Simulation summary

Compound & Method & Remark & log10 of the upper-bound bimolecular rate constant in cm³/(molecule·s) at 100 °C (high-pressure limit) & log10 of the upper-bound bimolecular rate constant in cm³/(molecule·s) at 200 °C (high-pressure limit) & log10 of the upper-bound bimolecular rate constant in cm³/(molecule·s) at 300 °C (high-pressure limit) & log10 of the upper-bound bimolecular rate constant in cm³/(molecule·s) at 400 °C (high-pressure limit) \\
\hline
the gas-phase oxidative addition Rh(C2H4)Cp + H2S → RhH(C2H4)Cp(SH) & collision theory for hard spheres 5 Å across & not checked against measurements; no saddle was found, and the real rate may be far lower; may be far slower at low pressure & -9.4 & -9.3 & -9.3 & -9.3 \\
ligand redistribution ScCl3(g) + In(CH3)3(g) → Sc(CH3)Cl2(g) + In(CH3)2Cl(g) & collision-limit rate theory on PW6B95-D3(BJ)//ωB97X-D3(BJ) & not checked against measurements; no saddle was found, and the real rate may be far lower; the pair may be trapped as a complex & -16.3 & -14.7 & -13.6 & -12.8 \\
the gas-phase ligand exchange HfH3(CH3O) + BH3 → HfH4 + BH2OCH3 & collision-limit rate theory on r²SCAN-D4//ωB97X-D3(BJ) & not checked against measurements; no saddle was found, and the real rate may be far lower; the pair may be trapped as a complex & -19.7 & -17.5 & -16.1 & -15.1 \\
gas-phase ligand exchange Hf(N(CH3)2)4 + AlH(CH3)2 → HfH(N(CH3)2)3 + Al(N(CH3)2)(CH3)2 & collision-limit rate theory on PW6B95-D3(BJ)//ωB97X-D3(BJ) & not checked against measurements; no saddle was found, and the real rate may be far lower; the pair may be trapped as a complex & -10.0 & -9.9 & -9.9 & -9.8 \\